Calculated properties

(101) surface of α-cristobalite SiO$_{2}$ with a single-silanol density of 4.9 nm⁻², Si atom (in H5HfO3Si; bonded to 3 H and O) of the adsorbed product of the step Hf-O-H* + SiH3(NiPr2) → Hf-O-SiH3* + HNiPr2 (earlier: HfCl4 binds at O-H and loses Cl as HCl, then H2O replaces the grafted group's Cl with OH, releasing HCl (three times)), coverage 0.61 per nm²
functional: PBEsol ΔSCF on r2SCAN+rVV10 geometries
remark: its lab check passed, but had no case like this; the product may have lower forms
core-level Si 2p3/2 binding energy (from the vacuum level of the adsorbate-free surface, calibrated to one measured line): 107.05 eV
core-level Si 2p3/2 binding-energy shift (relative to the substrate's own line): -1.35 eV

bare NiSi(010), in the setting Pnma, whose b is the shortest axis, surface Si atom (bonded to 4 Ni and Si, and to F of the adsorbate; 0.1 Å above the adsorbate-free surface's top heavy atom) beside reacted SiMe3F (split into C3H9Si (on Si) and F (on Si)), coverage 0.89 per nm²
functional: RPBE ΔSCF on r2SCAN+rVV10 geometries
remark: its lab check passed, but had no case like this; the thin slab distorts; the surface is metastable, as it has a lower form; other products may be lower
core-level Si 2p3/2 binding energy (from the Fermi level, calibrated to one measured line): 100.12 eV
core-level Si 2p3/2 binding-energy shift (relative to the substrate's own line): 0.44 eV